SrPbCu4O6 (C2/m)
functional: LAK
remark: doubtful: it includes the strain energy of another functional's geometry
energy of mixing from SrCu2O3 and PbCu2O3 in the Cmmm structure: -2.915 meV/atom